First-principles data

When the Al2O3(010) surface in C2/c, #15 (8.6 Å thick film) is calculated with HSEsol, the E_vac − E_CBM is 3.07 eV. As measured, Al2O3 (phase not stated) has an electron affinity of 1.92 eV. We ran DFT (r2SCAN) on the point defect V_{H}^{×} (site 2 of 3) in ordered Rb0.8K0.2H in R-3m, #166 (supercell of 40 atoms) and found that its average outward movement of the atoms coordinating the defect site is 0.098 Å and its maximum host-atom displacement is 0.101 Å. When the point defect V_{S}^{×} (next to 4 Zn) in MgZn2S3 in I-4m2, #119 (pure-element reservoirs, 30-atom supercell) is calculated with DFT (r2SCAN), the energy of formation is 4.18 eV. We ran DFT (r2SCAN) on Fe4Co3Ni in Pmmm, #47 and found that its lattice constant a is 2.876 Å, its lattice parameter b is 3.991 Å and its lattice parameter c is 7.982 Å. We ran hybrid DFT (HSE06) on the Zr3CAs(110) surface in Cmcm, #63 (6.6 Å thick film) and found that its work function φ is 3.29 eV. We ran DFT (r2SCAN) on the point defect W_{Bi} in La3BiO in R-3m, #166 (on 1 of 7 sublattice sites) and found that its substitutional energy is 3.71 eV. When the point defect Ru_{Co} in full-Heusler Co2FeAl (with 6.25% ruthenium) is calculated with DFT (r2SCAN), the near-Fermi-level density of states (DOS, window half-width ≈ 0.4 eV) is 0.371 states/eV per atom, the spin polarisation in the vicinity of the Fermi level is 4.09 %, the net spin magnetization integrated over the cell is 39.16 μB and the highest spin magnetic moment among all atomic sites is 2.974 μB. We ran DFT-PBEsol on the point defect S_{C} in PuNiC2 in Amm2, #38 (with 12.5% sulfur) and found that its near-Fermi-level density of states (DOS, window half-width ≈ 0.4 eV) is 1.541 states/eV per atom, its spin polarisation in the vicinity of the Fermi level is 73.44 %, its net spin magnetization integrated over the cell is 20.91 μB and its highest spin magnetic moment among all atomic sites is 4.542 μB. When the point defect In_{Pd}^{×} in Pd2ZnIn in P4/mmm, #123 (pure-element reservoirs, 32-atom supercell) is calculated with DFT (r2SCAN), the energy of formation is 1.58 eV. We ran DFT (r2SCAN) on a slab cut parallel to the (110) plane of Ag3Cu (slab thickness ca. 8 Å, Miller indices {100} in the underlying cubic lattice, Zn substitution at the outermost Ag positions) and found that its work function φ is 4.26 eV. When Li9Sb2As in Immm is calculated with DFT (r2SCAN), the crystallographic density Dx is 3.194 g/cm³, the ⟨dNN⟩ is 2.694 Å, the lattice constant a is 4.543 Å, the lattice parameter b is 6.389 Å, the lattice parameter c is 13.65 Å and the mean Sb–neighbor distance (8 nearest neighbors) is 2.846 Å. We ran hybrid DFT (HSE06) on KAuCdS2 in P2/c, #13 and found that its theoretical band gap Eg is 2.96 eV.